Within SevenNet-l3i5+D3(BJ) (machine-learned potential), a neutral oxygen monovacancy (site 6 of 6) in GaAlZn3O6 (R3m, rhombohedral) (33-atom host supercell, chemical potentials taken from the elemental phases) is found to have a defect formation energy of 4.93 eV.
a (001)-oriented InI surface (Cmcm, orthorhombic) (4.7 Å slab) was studied in LDA, where its electron affinity equals 3.62 eV.
The (110) surface of Ag (Fm-3m) (8.5 Å film) was studied in rSCAN, where its vacuum work function equals 4.31 eV. Measurements on it find a work function of 4.52 eV (single crystal, (110) face, photoelectric).
Within PBE, a zinc-for-nickel substitution in AlNiAg (I4mm, tetragonal) (1 of 9 replaced) is found to have a N(E) within ~0.4 eV of EF of 0.383 states/eV per atom.